DFT results

Formula & Symmetry & Case & Method & E_form [eV] \\
\hline
monoclinic ordered Ta0.6Nb0.4C & C2/m & neutral C vacancy (V_C) (site 1 of 3), 30-atom supercell, referenced to the pure elements & LDA & 0.4 \\
rhombohedral Tl3AsSe3 & R3m & neutral Se-on-As antisite (Se_As), 28-atom supercell, referenced to the pure elements & PET-OMat-S (machine-learned potential) & 1.0 \\